## (Ca, Si) co-doped layered hexagonal GaN with 16.7% Ca and 16.7% Si on the cation sites, layers held flat, σ = 0, single SQS configuration, Ga32Ca8Si8N48
r²SCAN+rVV10 results
effective coordination number of Ga: 3.6
mean bond distance of Ga to its bonded neighbours: 1.958 Å
effective coordination number of Ca: 4.7
mean bond distance of Ca to its bonded neighbours: 2.277 Å
effective coordination number of Si: 3.7
mean bond distance of Si to its bonded neighbours: 1.781 Å

## zincblende boron monophosphide, silicon atom occupying a phosphorus lattice site, q = -1, defect density 1×10²⁰ cm⁻³, without phonon-carrier scattering
PBEsol (partly with r²SCAN force constants) + T-matrix and Boltzmann transport results
remark: the same calculation in r2SCAN missed its lab check on dopants that give free carriers; the change in the bonds probably reaches beyond the atoms calculated
phonon thermal conductivity degradation (T = 300 K): 7.6 %
defect-induced thermal resistivity at 300 K: 0.17 m K/kW